Computed values

A pair made of a substitutional Cl impurity at the Se site and a substitutional Ta impurity at the W site in 2H-tungsten(IV) selenide (2H polytype, at the measured lattice, charge 0, Cs symmetry, atom: the defect's Cl, with 2 W and 1 Ta as neighbours) was studied in r²SCAN, where its on-site force constant along the stiffest axis (all other atoms fixed) equals 10.1 eV/Å², its on-site force constant along the intermediate principal axis (all other atoms fixed) equals 9.64 eV/Å² and its lowest eigenvalue of the single-atom Hessian (all other atoms frozen) equals 9.31 eV/Å².
Within r²SCAN, a pair made of a substitutional Li impurity at the Ga site and a substitutional N impurity at the O site in monoclinic gallium sesquioxide (charge +3, at a 4-fold site of Ga and a 3-fold site of O, C1 symmetry, atom: the defect's Li, with 4 O, 1 N and 2 Ga as neighbours) is found to have an on-site force constant along the stiffest axis (all other atoms fixed) of 11.8 eV/Å², an on-site force constant along the intermediate principal axis (all other atoms fixed) of 8.10 eV/Å² and a lowest eigenvalue of the single-atom Hessian (all other atoms frozen) of 3.12 eV/Å².
A pair made of a substitutional Sr impurity at the Hf site and H at an interstitial site in hafnium(IV) oxide [Pca2_1] (charge -1, C1 symmetry, atom: the defect's H, with 1 O, 1 Sr and 1 Hf as neighbours) was studied in r²SCAN (remark: the structure may be metastable in r2SCAN), where its on-site force constant along the stiffest axis (all other atoms fixed) equals 44.9 eV/Å², its on-site force constant along the intermediate principal axis (all other atoms fixed) equals 3.28 eV/Å², its lowest eigenvalue of the single-atom Hessian (all other atoms frozen) equals 2.34 eV/Å² and its E_ZP(H) − E_ZP(D) in the harmonic approximation equals 92 meV.
A pair made of a S substitutional and a Sb substitutional in diamond cubic elemental silicon (charge +1, C3v symmetry, atom: the defect's S, with 3 Si as neighbours) was studied in r²SCAN, where its on-site force constant along the stiffest axis (all other atoms fixed) equals 11.0 eV/Å², its on-site force constant along the intermediate principal axis (all other atoms fixed) equals 10.8 eV/Å² and its lowest eigenvalue of the single-atom Hessian (all other atoms frozen) equals 3.25 eV/Å².
Within r²SCAN, a pair made of a substitutional Li impurity at the Al site and H at an interstitial site in wurtzite aluminium nitride [P6_3mc] (charge -1, C3v symmetry, atom: the defect's Li, with 1 H, 4 N and 3 Al as neighbours) is found to have an on-site force constant along the stiffest axis (all other atoms fixed) of 8.87 eV/Å², an on-site force constant along the intermediate principal axis (all other atoms fixed) of 8.66 eV/Å² and a lowest eigenvalue of the single-atom Hessian (all other atoms frozen) of 5.10 eV/Å².
P on Ge's site next to P on Ge's site in diamond-cubic Ge [Fd-3m] (at the measured lattice, charge 0, D3d symmetry, atom: one of the defect's two P, with 3 Ge and 1 P as neighbours) was studied in r²SCAN (remark: a nearby empty level may soften the modes too much; the cell may be too small; may depend on the cell's size and k-points), where its on-site force constant along the stiffest axis (all other atoms fixed) equals 11.5 eV/Å², its on-site force constant along the intermediate principal axis (all other atoms fixed) equals 11.5 eV/Å² and its lowest eigenvalue of the single-atom Hessian (all other atoms frozen) equals 2.76 eV/Å².
Within r²SCAN, S on As's site next to a vacancy of Ga in CuAu-I ordered InGaAs2 [P-4m2] (In and Ga in alternate (001) planes (the real alloy is mostly random), charge -2, Cs symmetry, atom: the defect's S, with 1 Ga and 2 In as neighbours) is found to have an on-site force constant along the stiffest axis (all other atoms fixed) of 8.49 eV/Å², an on-site force constant along the intermediate principal axis (all other atoms fixed) of 8.29 eV/Å² and a lowest eigenvalue of the single-atom Hessian (all other atoms frozen) of 3.16 eV/Å².
N at an interstitial site in 3C-carborundum (3C polytype, charge 0, C2v symmetry, atom: the defect's N, with 1 C and 2 Si as neighbours) was studied in r²SCAN, where its on-site force constant along the stiffest axis (all other atoms fixed) equals 48.3 eV/Å², its on-site force constant along the intermediate principal axis (all other atoms fixed) equals 43.2 eV/Å² and its lowest eigenvalue of the single-atom Hessian (all other atoms frozen) equals 4.28 eV/Å².
Mo on W's site next to interstitial H in 2H-WS2 [P63/mmc] (2H polytype, at the measured lattice, charge -1, Cs symmetry, atom: the defect's H, with 1 S as neighbours) was studied in r²SCAN, where its on-site force constant along the stiffest axis (all other atoms fixed) equals 10.6 eV/Å², its on-site force constant along the intermediate principal axis (all other atoms fixed) equals 2.50 eV/Å², its lowest eigenvalue of the single-atom Hessian (all other atoms frozen) equals 1.91 eV/Å² and its E_ZP(H) − E_ZP(D) in the harmonic approximation equals 58 meV.
A pair made of the As vacancy and H at an interstitial site in zinc-blende gallium monoarsenide (charge 0, Cs symmetry, atom: the defect's H, with 1 Ga as neighbours) was studied in r²SCAN (remark: the cell may be too small), where its on-site force constant along the stiffest axis (all other atoms fixed) equals 11.8 eV/Å², its on-site force constant along the intermediate principal axis (all other atoms fixed) equals 1.02 eV/Å², its lowest eigenvalue of the single-atom Hessian (all other atoms frozen) equals 0.88 eV/Å² and its E_ZP(H) − E_ZP(D) in the harmonic approximation equals 50 meV.
Within r²SCAN, a pair made of a substitutional C impurity at the Al site and a substitutional Y impurity at the Al site in α-aluminum(III) oxide [R-3c] (charge +2, C1 symmetry, atom: the defect's C, with 3 O as neighbours) is found to have an on-site force constant along the stiffest axis (all other atoms fixed) of 69.9 eV/Å², an on-site force constant along the intermediate principal axis (all other atoms fixed) of 67.2 eV/Å² and a lowest eigenvalue of the single-atom Hessian (all other atoms frozen) of 23.3 eV/Å².
A pair made of a substitutional C impurity at the S site and a substitutional F impurity at the S site in 2H-moly disulfide (2H polytype, at the measured lattice, charge 0, C3v symmetry, atom: the defect's F, with 3 Mo and 1 C as neighbours) was studied in r²SCAN, where its on-site force constant along the stiffest axis (all other atoms fixed) equals 9.82 eV/Å², its on-site force constant along the intermediate principal axis (all other atoms fixed) equals 2.63 eV/Å² and its lowest eigenvalue of the single-atom Hessian (all other atoms frozen) equals 2.54 eV/Å².
A pair made of a substitutional S impurity at the P site and H at an interstitial site in zinc-blende indium monophosphide [F-43m] (charge 0, C3v symmetry, atom: the defect's S, with 3 In as neighbours) was studied in r²SCAN (remark: the structure may be metastable in r2SCAN), where its on-site force constant along the stiffest axis (all other atoms fixed) equals 7.33 eV/Å², its on-site force constant along the intermediate principal axis (all other atoms fixed) equals 7.31 eV/Å² and its lowest eigenvalue of the single-atom Hessian (all other atoms frozen) equals 3.70 eV/Å².
Within r²SCAN, Mg on In's site next to Si on In's site in bixbyite In2O3 [Ia-3] (charge 0, C1 symmetry, atom: the defect's Mg, with 5 O as neighbours) (remark: the structure may be metastable in r2SCAN; further local modes may be missing) is found to have an on-site force constant along the stiffest axis (all other atoms fixed) of 10.1 eV/Å², an on-site force constant along the intermediate principal axis (all other atoms fixed) of 7.85 eV/Å² and a lowest eigenvalue of the single-atom Hessian (all other atoms frozen) of 5.68 eV/Å².